{"compound": "isolated neutral Cd–Ir diatomic system", "system": "energies in the center-of-mass system, collision at zero impact parameter, lowest state found", "method": "scalar-relativistic r2SCAN", "remark": "not checked against measurements; lacks spin-orbit coupling, which matters here", "distance of closest approach (at 1 eV) [Å]": 2.089, "distance of closest approach (at 3 eV) [Å]": 1.966, "distance of closest approach (at 10 eV) [Å]": 1.755, "distance of closest approach (at 30 eV) [Å]": 1.514, "distance of closest approach (at 100 eV) [Å]": 1.236}
{"compound": "Ta (tantalum)", "space_group": "Im3̄m, No. 229", "system": "Oᵢ diffusion, O₂ pressure of 1 bar, dilute limit assumed, compound phases excluded", "method": "RPBE + harmonic transition-state theory on rescaled r2SCAN geometries and vibrations", "remark": "the same calculation in r2SCAN missed its lab check on diffusivities; beyond the dilute limit, so only a formal value", "log10 of the permeability in atoms/(m s) (100 °C)": 49.9, "log10 of the permeability in atoms/(m s) (400 °C)": 35.6, "log10 of the permeability in atoms/(m s) (800 °C)": 29.0}
{"compound": "VSi₂ (vanadium disilicide)", "space_group": "P6₂22, No. 180", "system": "Hᵢ diffusion, slowest diffusion direction, in the (001) plane, tunneling neglected", "method": "r2SCAN + harmonic transition-state theory", "remark": "not checked against measurements", "log10 of the diffusivity in m²/s (100 °C)": -12.7, "log10 of the diffusivity in m²/s (400 °C)": -9.8, "log10 of the diffusivity in m²/s (800 °C)": -8.5, "activation energy of diffusion (Arrhenius slope at 400 °C) [eV]": 0.47, "log10 of the diffusion prefactor D0 in m²/s (400 °C)": -6.3}
{"compound": "amorphous SiO₂ with a surface OH density of 4.1 nm⁻²", "system": "band of the Si-O stretch of OH bonded to Si (mixed with the motion of the slab's own bonds; bend of OH bonded to Si; the higher in wavenumber of 2 such; 2 modes per cell) at the reacting site before the step O-H* + O-SiMe2(NMe2)* → (O)2SiMe2* + HNMe2 (earlier: SiMe2(NMe2)2 binds at O-H and loses NMe2 as HNMe2), computational cell 1.5 nm² in area", "method": "rev-vdW-DF2", "remark": "such values missed their lab check in r2SCAN+rVV10; one small patch, and a learned potential made the glass", "harmonic wavenumber (intensity-weighted mean) [cm-1]": 968}
{"compound": "lanthanum-doped Hf₀.₅Zr₀.₅O₂, antipolar orthorhombic phase (Pbca), 6.25% of cation sites doped, 1.56% of oxygen sites vacant as compensation", "system": "stress-free, Hf₁₅Zr₁₅La₂O₆₃ SQS supercell, one configuration", "method": "LDA", "remark": "not checked against measurements", "energy relative to the polar Pca21 phase [meV per formula unit]": -9.2}
{"compound": "gas-phase ion-pair formation e⁻ + SnH2(tBu) → SnH(tBu)⁺ + H⁻ + e⁻", "method": "ωB97M-V//ωB97X-D3(BJ)", "remark": "not checked against measurements", "thermochemical threshold energy at 0 K [eV]": 8.69}
{"compound": "amorphous MgSiO₃ network", "system": "reaction Mg-O + HF → Mg-F + H-O of one molecule with one Mg-O bond, at one 1.86 Å bond picked for a low transition state, with the attacked Mg bonded to 5 O, and the leaving O to 1 Si and 1 Mg at an angle of 148° to the bond, in the product", "method": "r2SCAN+rVV10", "remark": "a learned potential made the glass; the molecule falls apart with no barrier; the attacked bond doesn't fully break", "Bader charge of the attacked Mg [e]": 1.70, "Bader charge of the leaving O [e]": -1.53, "Bader charge of the molecule's F [e]": -0.83, "Bader charge of the transferred H [e]": 0.68}
{"compound": "the reaction SiClCH2CHCH2* → SiCH2CHCH2* + Cl* on Si-terminated MnP-type RhSi(011) (axes b < a < c)", "method": "optB88-vdW//rev-vdW-DF2", "remark": "the same calculation in rev-vdW-DF2 missed its lab check", "activation barrier from the adsorbed reactant [eV]": 0.26}
{"compound": "HfO₂ (hafnia)", "space_group": "P2₁/c, No. 14", "system": "baddeleyite-type, a < b < c setting, β = 100°, relaxed (pure) shear on the (011)[100] slip system", "method": "r²SCAN", "remark": "this method missed its lab check; the functionals may not fail in the same way; the crystal gives way abruptly", "ideal shear strength (first peak of the true stress) [GPa]": 11.3}
{"compound": "isolated neutral Mg–Ru diatomic system", "system": "lowest-lying state found, measured from the free-atom dissociation limit", "method": "scalar-relativistic PBE0", "remark": "not checked against measurements", "interaction energy (0.5 Å apart) [eV]": 1025.8, "interaction energy (0.6 Å apart) [eV]": 574.1, "interaction energy (0.7 Å apart) [eV]": 346.7, "interaction energy (0.8 Å apart) [eV]": 220.3, "interaction energy (0.9 Å apart) [eV]": 141.7, "interaction energy (1 Å apart) [eV]": 90.79}
{"compound": "Br/Au(100) with 8.9 Br atoms nm⁻² adsorbed on the originally clean surface", "system": "periodic surface cell, 1.34 nm² in area", "method": "r2SCAN+rVV10", "remark": "a rebuilt layer, which a real surface needn't reach; this method missed its lab check on level shifts", "work function [eV]": 6.18, "change in work function from the unmodified surface [eV]": 1.06}
{"compound": "amorphous MoO₃ with 4.1 OH/nm² (model of the native oxide on Mo)", "system": "full inhibitor layer of aniline (bound by aniline + OH* → C6H6N* + H2O), 1.46 nm² periodic slab, molecular surface concentration 2.7 nm⁻²", "method": "r2SCAN+rVV10", "remark": "one patch of a glass that a learned potential made; this layer may not form", "highest occupied level of the slab (relative to vacuum) [eV]": -5.26, "lowest unoccupied level of the slab (relative to vacuum) [eV]": -4.60}
{"compound": "AlBr₃ on Al-terminated Al₃Ti(110)", "method": "RPBE//rev-vdW-DF2", "remark": "the same calculation in rev-vdW-DF2 missed its lab check on binding energies", "harmonic free energy of adsorption at 10 Pa (200 °C) [eV]": 0.02, "harmonic free energy of adsorption at 10 Pa (300 °C) [eV]": 0.28, "harmonic free energy of adsorption at 10 Pa (400 °C) [eV]": 0.53}
{"compound": "reaction Ru(CH3)Cp(CO)2(g) + 5 NH3(g) → Ru(s) + 5 HCN(g) + 2 CO(g) + 7 H2(g) + CH4(g)", "method": "RPBE//rev-vdW-DF2", "remark": "this method missed its lab check, putting depositions too far uphill", "electronic reaction energy [eV]": 10.20, "reaction free energy with each gas at 1 bar (200 °C) [eV]": 2.56, "reaction free energy with each gas at 1 bar (300 °C) [eV]": 1.34, "reaction free energy with each gas at 1 bar (400 °C) [eV]": 0.12}
{"compound": "an O vacancy holding one H in amorphous In-Ga-Zn oxide (In:Ga:Zn = 1:4:1)", "system": "charge -1, with H bonded to Zn at 1.64 Å, Zn at 1.78 Å, and 2.44 Å from the nearest O", "method": "r²SCAN", "remark": "a learned potential made the glass; this method's wavenumbers just missed their lab check", "highest harmonic wavenumber of H [cm-1]": 1584, "Bader charge of H [e]": -0.45}
{"compound": "one H2 molecule on free-standing monolayer h-BN with a ten-atom hole (two fused rings) whose 8 rim atoms each carry one H", "system": "the relaxed defect's two sides differ, and one is called the upper", "method": "transition-state theory on HSE06-D3(BJ) on r2SCAN+rVV10 geometries", "remark": "not checked against measurements; rough, by a factor of ten or more; no tunnelling", "log10 of the rate of crossing the barrier through the sheet in s⁻¹ (per opening, from the gas at 1 bar, 25 °C)": 5.8, "log10 of the rate of crossing the barrier through the sheet in s⁻¹ (per opening, from the gas at 1 bar, 400 °C)": 7.1}
{"compound": "bare W(110)", "system": "ordered monolayer of the amine C8H19N (R-NH2 → RNH2*, R = octyl), 4.72 molecules per nm², 1 per cell", "method": "BEEF-vdW on rev-vdW-DF2 geometries", "remark": "this kind of calculation missed its lab check; such changes were mostly too negative", "change in work function on coating [eV]": -2.89}
{"compound": "SrTiO₃ (STO)", "space_group": "Pm3̄m, No. 221", "system": "(100)-oriented surface, cubic perovskite structure, 15.6 Å slab, relaxed in the 1×1 cell, cut between atomic planes 1.95 Å apart, with Sr and O outermost on one side and Ti and O on the other, on the side cut with Ti and O outermost, for the Sr atom 1.82 Å below the outermost atom", "method": "r²SCAN", "remark": "in r2SCAN the structure is unstable, or nearly so, even before it's strained; may depend on the slab's thickness", "outward displacement from the bulk site [Å]": 0.11, "lateral displacement from the bulk site [Å]": 0.04, "Bader charge [e]": 1.62, "shortest Sr-O distance [Å]": 2.62}
{"compound": "Si(100)-(2×1), with one Cl on each dimer atom", "system": "C atom (in C4H8O; bonded to 2 H and 2 C; one of 2 alike) of reacted butanal (inserted into a surface Si-Si bond), coverage 0.85 per nm²", "method": "PBEsol ΔSCF on r2SCAN+rVV10 geometries", "remark": "not checked against measurements; other products may be lower", "core-level C 1s binding-energy shift (relative to C bonded to 2 H and 2 C in gaseous butanal, 1.52 and 1.52 Å from its heavy neighbours) [eV]": -1.18}
{"compound": "4H-silicon carbide", "system": "Be_{Si} center, ground-state configuration in each charge state", "method": "DD-r2SCAN", "remark": "the spin is unsure; not checked against measurements", "lowest principal value of the elastic dipole (positive if it expands the crystal) (charge 0) [eV]": -2.6, "middle principal value of the elastic dipole (positive if it expands the crystal) (charge 0) [eV]": -0.9, "highest principal value of the elastic dipole (positive if it expands the crystal) (charge 0) [eV]": 3.1}
{"compound": "MoCl₃(NH₂)⁻ formation by electron attachment to gas-phase MoCl₄(NH₂) with loss of a neutral chlorine atom", "method": "PBE0-D3(BJ)//ωB97X-D3(BJ)", "remark": "not checked against measurements", "thermochemical threshold energy at 0 K [eV]": 0.20}
{"compound": "Cu interstitial in a-ZrSiO₄", "system": "+1 charge state, average over supercells", "method": "DD-PBE0 on r2SCAN geometries", "remark": "not checked against measurements; a learned potential made the glass", "barrier to migrate 10 Å from its lowest site [eV]": 1.30}
{"compound": "Ga-O bond breaking by HF(aq) plus H₃O⁺(aq) in Ga₂O₃ modeled as a Ga(OH)F(H₂O)-OGa(OH)₂(H₂O) cluster", "system": "via initial addition of the incoming ligand to the metal, 1 M etchant as a preformed complex, 3 added explicit waters", "method": "LC-ωPBE-D3(BJ)/SMD//B3LYP-D4", "remark": "this method missed its lab check; the change with temperature is unreliable; the metal has fewer neighbors than in many solids, so may react far more easily than its film; the metal may hold too few waters; ωB97M-V's barriers on metals are below measured ones; forms with a further bridge, which can be much lower, were left out", "log10 of the Eyring rate per bond in s⁻¹ (80 °C, 1 mol/L of preassociated etchant)": 6.4}
{"compound": "amorphous InGaZnO4 (cooled at 3 K/ps)", "system": "In atom (bonded to 5 O; 2.83 Å from the defect) at an O vacancy holding one H (charge -1; as H on metal; the missing O was bonded to 2 Ga and 2 Zn; nearest metals Zn at 1.3 Å, Zn at 1.6 Å, Ga at 2.3 Å, In at 2.8 Å and Ga at 3.2 Å)", "method": "r²SCAN", "remark": "not checked against measurements; a learned potential made the glass; it may ionize in a larger cell; metals trap two of the electrons, and in HSE06 such forms are almost never as stable as charge +1; without the cell's charged background, about 0.2 eV higher per unit of positive charge; with the core hole its sign may differ", "initial-state In 1s binding-energy shift (relative to its element's mean in the defect-free film) [eV]": 0.10, "initial-state In 1s binding-energy shift (relative to the same atom without the defect) [eV]": 0.07}
{"compound": "trisilylamine adsorbed on bare C54-TiSi2(001)", "system": "coverage 0.64 per nm², intact", "method": "r2SCAN+rVV10", "remark": "not checked against measurements; the thin slab distorts; the surface is metastable, as it has a lower form; at best metastable, as a reacted form is lower in r2SCAN+rVV10; a bond of the surface opens", "adsorption energy (negative if bound) [eV]": -1.73}
{"compound": "a (100) superlattice of rutile TiO2 and GeO2", "system": "3 and 3 cation planes in turn, stress-free, space group P2/m, the ideal rutile cell's axes", "method": "LDA", "remark": "the same calculation in r2SCAN+rVV10 missed its lab check; undoped rutile TiO2 comes out much too soft", "soft-mode frequency along a [cm-1]": 269, "soft-mode frequency along b [cm-1]": 222, "soft-mode frequency along c [cm-1]": 92, "soft-mode share of the ionic permittivity along a": 0.80, "soft-mode share of the ionic permittivity along b": 0.74, "soft-mode share of the ionic permittivity along c": 0.38}
{"compound": "Mo", "space_group": "Im-3m", "system": "He trapped at a vacancy, He next to 14 Mo", "method": "r²SCAN", "Bader charge of He [e]": -0.12, "Bader volume of He [Å³]": 5.4}
{"compound": "gas-phase reaction SiPh(OMe)3 + H2O → Si(OH)(OMe)3 + C6H6", "method": "PBE0-D3(BJ)", "magnitude of the transition state's imaginary frequency [cm-1]": 1212, "O-H distance in the transition state (breaking bond) [Å]": 1.262, "Si-C distance in the transition state (breaking bond) [Å]": 2.128, "C-H distance in the transition state (forming bond) [Å]": 1.330, "Si-O distance in the transition state (forming bond) [Å]": 1.876}
{"compound": "gaseous BiEt2", "method": "PBE0-D3(BJ)", "dipole moment [D]": 0.40, "HOMO energy [eV]": -5.33, "calculated HOMO-LUMO gap [eV]": 3.00, "zero-point energy [kJ/mol]": 339.1, "standard entropy at 298 K [J/(mol K)]": 388, "harmonic wavenumber of the strongest infrared band [cm-1]": 3028}
{"compound": "gas-phase dissociative ionization e⁻ + AlMeI2 → AlMeI + I⁺ + 2 e⁻", "method": "r2SCAN-D4//ωB97X-D3(BJ)", "remark": "not checked against measurements", "thermochemical threshold energy at 0 K [eV]": 13.85}
{"compound": "a-In-Zn-O (cation ratio In:Zn = 1:1)", "system": "O atom (bonded to 2 In and 2 Zn; 2.87 Å from the defect) at an O vacancy holding one H (charge -1; as H on metal; the missing O was bonded to 2 In and 1 Zn; nearest metals In at 1.9 Å, Zn at 2.1 Å, In at 2.2 Å, In at 3.2 Å and Zn at 3.6 Å)", "method": "LAK on r2SCAN geometries", "remark": "such values missed their lab check; a learned potential made the glass; the structure isn't a minimum in HSE06; it may ionize in a larger cell; metals trap two of the electrons, and in HSE06 such forms are almost never as stable as charge +1", "quadrupole coupling C_Q of ¹⁷O [MHz]": 1.28}
{"compound": "ZnO (space group P63mc) doped with 2.6×10²¹ cm⁻³ Ga (6.25% of the Zn sublattice)", "system": "periodic doping, neutral charge state, lattice vectors held at pristine r2SCAN values, 3m symmetry at the dopant", "method": "r²SCAN", "remark": "not checked against measurements", "mean nearest-neighbor distance of Ga [Å]": 1.885, "shortest nearest-neighbor distance of Ga [Å]": 1.880, "longest nearest-neighbor distance of Ga [Å]": 1.887, "displacement of Ga from the lattice site [Å]": 0.01, "mean nearest-neighbor distance of the replaced atom in the undoped host [Å]": 1.973}